Task: estimate the DFT-LDA result for P21/c Hf0.5Zr0.5O2 with 6.25% of the cations replaced by Eu, charge-balanced by O vacancies at 1.56% site concentration (σ = 0, single SQS configuration, Hf15Zr15Eu2O63) (remark: not checked against measurements).
Answer: energy relative to the polar o-phase (Pca2_1) -27.0 meV per formula unit

Q: What does DFT-LDA give for HfO2:Y (tetragonal P42/nmc, 6.25 cat.% Y, compensating V_O at 1.56% of O sites, dopants sequentially filling adjacent cation planes ⊥ polar-phase c axis) (fully relaxed Hf30Y2O63 supercell) (remark: the same calculation in r2SCAN+rVV10 missed its lab check)?
A: The energy relative to the polar o-phase (Pca2_1) is 26.2 meV per formula unit.

Task: estimate the DFT (PBEsol) result for Y,H-codoped t-ZrO2 (P42/nmc) with 6.25% Y on the cation sublattice and 3.12% H on the anion sublattice (σ = 0, single SQS configuration, Zr30Y2O62H2) (remark: the same calculation in r2SCAN+rVV10 missed its lab check).
Answer: energy relative to the polar o-phase (Pca2_1) 16.8 meV per formula unit

Q: What does HSE06 on r2SCAN+rVV10 geometries give for tetragonal (P42/nmc) HfO2 with Al on 12.5% of the cation sites, Si on 6.25% of the cation sites and compensating vacancies on 3.12% of the O sites (stress-free, one quasi-random Hf26Al4Si2O62 cell) (remark: the same calculation in r2SCAN+rVV10 missed its lab check; the tetragonal cell is distorted, and is tetragonal only on average)?
A: The energy relative to the polar o-phase (Pca2_1) is -88.0 meV per formula unit.

Q: What does HSE06 on r2SCAN+rVV10 geometries give for tetragonal P42/nmc ZrO2 with Si and Ti substituting 3.12% and 3.12% of the cations, respectively (σ = 0, single SQS configuration, Zr30SiTiO64) (remark: the same calculation in r2SCAN+rVV10 missed its lab check; the polar phase is strongly distorted)?
A: The energy relative to the polar o-phase (Pca2_1) is -8.9 meV per formula unit.